We ran PBE+D3 on AlGaInSb₃ in P3m1, trigonal and found that its volume is 31.3 Å³ per atom.
Measurements on unstrained La2Ti2O7 (P21) find an optical gap of 4.0 eV. When La2Ti2O7 in Cmc21 (-2.25% biaxial strain in the (001) plane) is calculated with PBE, the theoretical band gap is 3.21 eV.
When ZnSnO₃ (zinc tin trioxide) in P2/c, monoclinic is calculated with PBEsol (remark: doubtful: it includes the strain energy of another functional's geometry), the formation energy is -1.49 eV per atom.
When BaHf₂O₆Sr in P4/mmm, tetragonal (biaxially strained by +1.5% in the (001) plane) is calculated with HSE06@PBE, the theoretical smallest direct gap is 5.596 eV.
When a 2D sheet of PbSe (lead(II) selenide) is calculated with PW91, the ionization potential is 4.58 eV.
Experiment gives unstrained GaMn3 (tetragonal DO22, I4/mmm) a band gap of 0 eV (a metal, no gap). When GaMn₃ in Pm, monoclinic (+1.5% biaxial strain in (001), no Poisson relaxation) is calculated with PBEsol, the theoretical band gap is 0.00 eV.
We ran r2SCAN on GeSc₂Se₂Te₂ in I4̄m2, tetragonal (biaxially strained by +2% in the (001) plane) and found that its mean electron effective mass is 0.54 electron masses.
When Hf₂O₁₀Zr₃ in R3̄m, rhombohedral is calculated with PBE, the hole mass (harmonic mean over directions) is 0.728 m_e.
We ran HSE06@PBE on Hf2ZrS6 in C2/m (+1% biaxial strain in the (001) plane) and found that its theoretical smallest direct gap is 1.951 eV.
When AlMg₄NbO₈ in I4̄, tetragonal is calculated with LDA, the theoretical smallest direct gap is 3.413 eV.
We ran PBE+D3(BJ) on AlBAs2 in P-6m2 and found that its formation energy is 0.68 eV per atom.
We ran PET-OMAD-S+D3(BJ) (machine-learned potential) on Ga3AlP3As in Amm2 (+1.2% uniaxial strain along [100]) and found that its volume is 20.3 Å³ per atom.
When InN₂Sc in C2/m, monoclinic (biaxially strained by -0.75% in the (001) plane) is calculated with PET-MAD-S 1.6 (machine-learned potential) (remark: without LO-TO splitting), the highest zone-center phonon frequency is 619 cm⁻¹.
We ran PBEsol on molybdomenite (lead(II) selenite) and found that its mean distance from the Pb site to its 7 nearest neighbours is 2.679 Å.
When diopside (calcium magnesium disilicate) in C2/c, monoclinic (-1.5% uniaxial strain parallel to [010]) is calculated with PBE0@PBE, the theoretical smallest direct gap is 7.588 eV.
When a 2D sheet of MoS₄W (strained +1% along both in-plane axes) is calculated with HSE06@PBE, the theoretical smallest direct gap is 2.168 eV.